gas-phase reaction MoCp2 + Si(NH2)(OSiH3)3 → MoH(NHSi(OSiH3)3)Cp2, second reactant: a molecular model of an amino group on oxide; surface modeled: silicon oxynitride by ωB97X-D3(BJ) => Hirshfeld charge on the Mo in the product 0.49 e